| Formula | Space group | System | Theory | Remark | Work function [eV] |
|---|---|---|---|---|---|
| Ta₂Si | Pnma | (100) slab, slab thickness = 6.7 Å | MS-PBEl | - | 3.50 |
| AgSbGa₂S₅ | - | sheet | r²SCAN | doubtful | 3.81 |
| Ta₁₁W | Cmmm | (010) slab, slab thickness = 6.9 Å | PBEsol | - | 4.85 |
| LaNi₂SnP | P4/nmm | (100) slab, slab thickness = 4.3 Å | HSEsol | - | 3.98 |